DFT results

Crystal	Symmetry	Case	Functional	Remark	Minimum xenon ion kinetic energy to reach the recoil threshold for any stable defect [eV]	E_min of electrons to transfer Ed (any surviving defect) [keV]
C	Fd-3m	recoiling C atom, bonded to 4 C, 184-atom cell at 0 K, kicked about 3° off [111], 3° from pointing at a bonded neighbour, on a line that passes 0.1 Å from the C atom 1.5 Å ahead	r²SCAN molecular dynamics	not checked against measurements; from the kinematics of one head-on collision with a free atom	111	162
silicon nitride	-	Si knock-on, β-Si3N4 crystal structure, CN = 4 (N), 182-atom box at 0 K, knocked towards a bond partner at ca. 3° to their bond axis, 3° from a direct hit on a bonded neighbour, inclined 90° to c, N atom 1.7 Å downrange at a lateral offset of 0.1 Å	r²SCAN molecular dynamics	not checked against measurements; from the kinematics of one head-on collision with a free atom	37.2	226
silicon	Fd-3m	Si knock-on, PKA bonded to 4 Si, 144-atom supercell, T = 0 K, recoil about 3° off [-3-1-1] and 57° from the direction to a bonded neighbor, impact parameter 0.2 Å with the Si atom 4.5 Å ahead	r²SCAN molecular dynamics	not checked against measurements; may be too low, as the damage wasn't relaxed; from the kinematics of one head-on collision with a free atom	37.2	226
gallium arsenide	F-43m	As knock-on, PKA bonded to 4 Ga, 144-atom supercell, T = 0 K, recoil about 3° off [111] and 68° from the direction to a bonded neighbor, impact parameter 2.1 Å with the Ga atom 4.2 Å ahead	r²SCAN molecular dynamics	not checked against measurements; from the kinematics of one head-on collision with a free atom	12.3	301
aluminum nitride	P63mc	N knock-on, wurtzite, coordinated by 4 Al, 192-atom supercell at 0 K, recoil direction about 3° from [000-1] and 3° from the direction to a bonded neighbor, impact parameter 0.1 Å with the Al atom 1.9 Å ahead	r²SCAN molecular dynamics	not checked against measurements; from the kinematics of one head-on collision with a free atom	321	485
alumina	-	O knock-on, corundum phase, 190 atoms, 0 K, recoil atom 4-fold coordinated by Al, initial velocity at ≈3° to [10-10] and 39° to the vector toward a coordinating atom, along a line passing 0.2 Å from the O atom 2.9 Å in front	r²SCAN molecular dynamics	this method missed its lab check in oxides; from the kinematics of one head-on collision with a free atom	139	303
MgO	Fm-3m	recoiling O atom, bonded to 6 Mg, 184-atom cell at 0 K, kicked along [0.2 -0.44 1], 26° from pointing at a bonded neighbour, on a line that passes 0.8 Å from the Mg atom 4.6 Å ahead	r²SCAN molecular dynamics	this method missed its lab check in oxides; from the kinematics of one head-on collision with a free atom	106	242
molybdenum disulfide	-	S knock-on, 2H phase, PKA bonded to 3 Mo atoms, 150-atom cell at 0 K, r2SCAN+rVV10 lattice constants, PKA launched ~3° off [000-1] and 128° from the vector to a bonded neighbour, aimed 0.2 Å wide of the Mo atom 4.7 Å in front	r²SCAN molecular dynamics	not checked against measurements; from the kinematics of one head-on collision with a free atom	12.6	105
HfO2	-	recoiling O atom, monoclinic baddeleyite structure, axes a < b < c, β = 99°, bonded to 4 Hf, 192-atom cell at 0 K, kicked along [0.99 -1 -0.94], 71° from pointing at a bonded neighbour, on a line that passes 0.1 Å from the O atom 3.6 Å ahead	r²SCAN molecular dynamics	this method missed its lab check in oxides; may be off, as a trajectory didn't conserve energy well; from the kinematics of one head-on collision with a free atom	35.4	91.7
disilicon dinitride oxide	-	O knock-on, sinoite phase, lattice parameters c < b < a, knock-on atom bound to 2 Si, supercell of 200 atoms at 0 K, launched in the [0.34 -0.12 -1] direction, 70° from head-on toward a bonded neighbour, N atom 3.4 Å ahead and 0.9 Å off the launch line	r²SCAN molecular dynamics	this method missed its lab check in oxides; from the kinematics of one head-on collision with a free atom	26.9	70.9
gallium nitride	P63mc	Ga knock-on, wurtzite, coordinated by 4 N, 192-atom supercell at 0 K, recoil away from a neighbor about 3° off their bond axis, 67° from the direction to a bonded neighbor, 72° from the c axis, impact parameter 1.3 Å with the Ga atom 4.3 Å ahead	r²SCAN molecular dynamics	not checked against measurements; from the kinematics of one head-on collision with a free atom	26.2	504
Ge	Fd-3m	recoiling Ge atom, bonded to 4 Ge, 144-atom cell at 0 K, kicked along [-0.04 -0.73 1], 35° from pointing at a bonded neighbour, on a line that passes 0.6 Å from the Ge atom 4.0 Å ahead	r²SCAN molecular dynamics	not checked against measurements; from the kinematics of one head-on collision with a free atom	53.5	875